Within r²SCAN+rVV10, CsAuI$_2$Cl$_2$ (space group P2$_1$/c) is found to have a V$_{zz}$ at the Au nucleus of 10.1 ×10²¹ V/m² and an Au-site field-gradient asymmetry parameter of 0.49.

Within HSE06, a C atom occupying a N site in Si$_4$N$_2$O$_5$ glass (mean over sites) (remark: this method missed its lab check in oxides; a learned potential made the glass; HSE06 spreads holes too much in silica) is found to have a +1 → 0 charge transition level above the valence band top, atoms fixed in the relaxed structure of charge state +1 of 4.46 eV, a vertical defect level below E$_c$, charge state +1 to 0 of 1.07 eV, a 0 → -1 charge transition level above the valence band top, atoms fixed in the relaxed structure of charge state 0 of 3.74 eV, a vertical defect level below E$_c$, charge state 0 to -1 of 1.71 eV, a -1 → 0 charge transition level above the valence band top, atoms fixed in the relaxed structure of charge state -1 of 1.48 eV and a vertical defect level below E$_c$, charge state -1 to 0 of 3.98 eV.

C$_6$H$_4$CuNO$_2$ (space group Fdd2) was studied in r²SCAN+rVV10 shifted to the HSE06 gap, where its absorption threshold for vertical transitions at α = 10 μm⁻¹ equals 2.47 eV.

the yttrium magnesium iridium oxide Y$_2$MgIrO$_6$ (space group R3) was studied in r²SCAN, where its abs(C$_Q$) for Ir equals 584 MHz and its maximum iridium nuclear quadrupole resonance (NQR) frequency equals 293 MHz.

Within r²SCAN, the Ba-Pd-Au compound Ba$_2$PdAu (space group P2$_1$/m) is found to have an abs(C$_Q$) for Au of 251 MHz and a maximum gold nuclear quadrupole resonance (NQR) frequency of 128 MHz.

Within r²SCAN, the radium europium bismuth oxide Ra$_2$EuBiO$_6$ (space group C2/m) (remark: One compound that might be among its lowest competing phases, Ra3Eu4O9 (structure by analogy, space group R3, with 16 atoms in its primitive cell), went uncalculated, so the energy above the hull may be too low) is found to have an E above hull of 0.0 meV atom⁻¹.

the Ba-Sr-Au-In compound Ba$_3$Sr$_3$AuIn$_2$ (space group P$\bar{6}$2m) was studied in r²SCAN, where its abs(C$_Q$) for Sr equals 13.2 MHz, its maximum strontium nuclear quadrupole resonance (NQR) frequency equals 2.17 MHz, its V$_{zz}$ at the Au nucleus equals 18.4 ×10²¹ V/m², its Au-site field-gradient asymmetry parameter equals 0.00, its abs(C$_Q$) for Au equals 243 MHz and its maximum gold nuclear quadrupole resonance (NQR) frequency equals 122 MHz.

The 193Ir Mössbauer spectrum of Co-Rh-Ir compound CoRhIr (space group Imm2) was studied in r²SCAN, where its nuclear quadrupole splitting of Ir equals -0.74 mm/s, its V$_{zz}$ at the Ir nucleus equals -4.34 ×10²¹ V/m² and its Ir-site field-gradient asymmetry parameter equals 0.81.

ZnIn$_2$Te$_2$Se$_2$ (space group P1) was studied in r²SCAN+rVV10 and r²SCAN, where its polaron effective mass m$_p$* (holes) equals 0.38 m0.

The neutral Si vacancy in Ni$_2$GeSi (space group P2$_1$/m) (Si-rich) was studied in r²SCAN (remark: ends as Ge on Si's site, 4.6 Å from a vacancy of Ge), where its E$_{form}$ equals 1.79 eV.

Within r²SCAN, Ba2AuZn4Ge3 (space group P-4m2) is found to have an abs(C$_Q$) for Au of 371 MHz and a maximum gold nuclear quadrupole resonance (NQR) frequency of 186 MHz.

N on O's site in Ruddlesden-Popper Sr2HfO4 (space group I4/mmm) (site 4c at 0 0.5 0, in the growth that favours it most) was studied in r²SCAN with HSE06 band edges (remark: further charges may be stable; The perfect crystal gains by a distortion that a defect or a carrier set off in another calculation, so it is probably unstable at 0 K, and these numbers are for the undistorted form), where its E$_{form}$ (E$_F$ at midgap) equals 1.03 eV.

Within r²SCAN, the Co-Ru-Al compound CoRu$_4$Al$_5$ (space group P4/mmm) (remark: The state that began with all its spins parallel has moments of quite other sizes, and lies 15 meV per spin above this order in r2SCAN, which is far less than in the model. So its spins don't follow the model, and none of these values can be relied on) is found to have an AFM–PM transition temperature T$_N$ of 81 K and a Weiss temperature of -136 K.

Within r²SCAN, the 197Au Mössbauer spectrum of Sc-Ni-Au compound ScNi$_2$Au (space group P4/mmm) is found to have a nuclear quadrupole splitting of Au of -0.79 mm/s, a V$_{zz}$ at the Au nucleus of -7.47 ×10²¹ V/m² and an Au-site field-gradient asymmetry parameter of 0.00.

full-Heusler Ni$_2$HfSn (space group Fm$\bar{3}$m) was studied in MS2, where its E$_{form}$ equals -0.50 eV atom⁻¹.

Within r²SCAN+SOC, IrS2 (space group Pnma) (remark: The undoped crystal's own electrons and holes change the coefficient by 10 μV/K or more up to 10¹⁸ per cm³ at 600 K and up to 10²⁰ at 900 K, and the second set's often at heavier doping and lower temperature too. Those values hang on the gap, and on giving electrons and holes the same relaxation time. r2SCAN usually makes a gap too narrow. HSE06 gives these bands a gap of 1.11 eV) is found to have a S$_b$ (undoped, 300 K) of 398 μV/K, a S$_b$ (undoped, 600 K) of 295 μV/K, a S$_b$ (undoped, 900 K) of 238 μV/K, a Seebeck coefficient along c at zero doping and T = 300 K of -293 μV/K, a Seebeck coefficient along c at zero doping and T = 600 K of -257 μV/K and a Seebeck coefficient along c at zero doping and T = 900 K of -203 μV/K.